We ran r2SCAN+rVV10 on Bi3SbS6 (P21/m) and found that its ΔEf is -0.40 eV atom⁻¹. When Y5Ni2IF (I4/mcm) is calculated with r2SCAN, the ΔEf is -0.95 eV atom⁻¹. When Hf2In (P63/mmc) is calculated with r2SCAN, the ΔEf is -0.15 eV atom⁻¹. We ran r2SCAN on Cu₆IrO₈ (P1̄) and found that its ΔEf is -0.70 eV atom⁻¹. When HgHfO₃ (R3̄c) is calculated with HSE06, the ΔEf is -2.22 eV atom⁻¹. When ZnGa₁₇N₁₈ (Cm) is calculated with r2SCAN, the ΔEf is -0.58 eV atom⁻¹. We ran HSE06 on BaGd₁₂Cu₃O₂₃F (P1) and found that its ΔEf is -2.90 eV atom⁻¹. When Al₃SbP₂ (P4̄2₁m) is calculated with r2SCAN+rVV10, the ΔEf is -0.51 eV atom⁻¹.